Computed values

formula & space group & functional & remark & HfTiN2O–HfTiN2S mixing energy (I4mm endmembers as reference) [meV/atom] \\
\hline
Hf2Ti2N4SO & Amm2 & DFT-HSE06 & doubtful: the cell and its end members may not have kept one structure & 70.73 \\